* gaseous diethylamine (HNEt2), C atom (bonded to 2 H, N and C; one of 2 alike), isolated molecule: RPBE ΔSCF on r2SCAN+rVV10 geometries vacuum-referenced C 1s core-level binding energy calibrated against one experimental peak 291.18 eV, C 1s BE shift from C with 4 bonded H neighbors in CH₄ vapor 0.34 eV
* bare a-InGaZnO₄ surface, C atom (bonded to 3 F and C; C-F 1.33 to 1.34 Å, C-C 1.55 Å) of intact adsorbed hexafluoroacetylacetone (enol), coverage 0.86 per nm²: PBEsol ΔSCF on r2SCAN+rVV10 geometries (remark: its lab check passed, but had no case like this; one small patch, and a learned potential made the glass; at best metastable, as a reacted form is lower; a bond of the surface opens) C 1s core-electron binding energy (CEBE) from the adsorbate-free substrate's vacuum level on a scale anchored to one measured line 297.48 eV
* amorphous SiO2 with 4.1 OH per nm², C atom (in a molecule with no bond to the surface; bonded to H and 2 C) of intact adsorbed acetylacetone (enol), coverage 0.69 per nm²: HSE06 ΔSCF on r2SCAN+rVV10 geometries (remark: its lab check passed, but had no case like this; one small patch, and a learned potential made the glass; the surface is metastable, as it has a lower form) C 1s core-electron binding energy (CEBE) from the adsorbate-free substrate's vacuum level on a scale anchored to one measured line 290.07 eV
* bare (111)-oriented rhodium surface, C atom (in C2H5; bonded to 3 H and C) of the adsorbed product of the step ZnEt2 → ZnEt* + Et*, coverage 1.01 per nm²: r2SCAN ΔSCF on r2SCAN+rVV10 geometries (remark: its lab check passed, but had no case like this; the product may have lower forms) BE(C 1s) relative to the Fermi edge with single-line experimental calibration 283.76 eV
* gaseous benzaldehyde, C atom (bonded to H and 2 C; C-C 1.38 to 1.40 Å; one of 2 alike), isolated molecule: HSE06 ΔSCF on r2SCAN+rVV10 geometries vacuum-referenced C 1s core-level binding energy calibrated against one experimental peak 290.68 eV, C 1s BE shift from C with 4 bonded H neighbors in CH₄ vapor -0.16 eV
* bare (111)-oriented aluminum surface, C atom (bonded to 2 C and O, and to Al of the surface) of intact adsorbed acetylacetone (enol), coverage 0.91 per nm²: PBEsol ΔSCF on r2SCAN+rVV10 geometries (remark: its lab check passed, but had no case like this) BE(C 1s) relative to the Fermi edge with single-line experimental calibration 285.63 eV
* clean TiN(100), C atom (bonded to 3 H and Si; one of 3 alike) of intact adsorbed SiMe3(NMe2), coverage 0.86 per nm²: RPBE ΔSCF on r2SCAN+rVV10 geometries (remark: its lab check passed, but had no case like this; the hole is probably overscreened in this small cell) BE(C 1s) relative to the Fermi edge with single-line experimental calibration 285.61 eV
* a-HfO₂ (6.7 OH/nm²), C atom (in C2F3O2; bonded to 3 F and C) of reacted CF3COOH (split into C2F3O2 (on Hf) and H (on O)), coverage 0.84 per nm²: PBEsol ΔSCF on r2SCAN+rVV10 geometries (remark: its lab check passed, but had no case like this; one small patch, and a learned potential made the glass; other products may be lower) C 1s core-electron binding energy (CEBE) from the adsorbate-free substrate's vacuum level on a scale anchored to one measured line 297.07 eV